DFT results

ωB97X-D3(BJ) run on gas-phase Sc(N(CH₃)₂)3 + H -> Sc(CH₃NCH₂)(N(CH₃)₂)2 + H₂ finished: Hirshfeld partial charge on the Sc atom of the first product = 0.60 e, length of the new H-H bond in the second product = 0.76 Å, Mayer bond order (MBO) of the H–H bond formed in the second product = 1.00
RPBE run on dangling-bond center P2O≡In• near the interface between Al₂O₃ and an In-terminated InP(001) substrate, 0.4 Å into the InP from interface 2, the lower cation-terminated (001) face of InP against Al2O3, total charge 0, reaction: In-H + H2O → In-OH + H2 (remark: one path at one site in one model; an end point may not be fully relaxed; not checked against measurements) finished: energy of the activated complex (ref. charge-neutral passivated site alone and free H₂O) = 0.93 eV, product-state energy referenced to the isolated neutral passivated defect and gaseous H₂O = -0.37 eV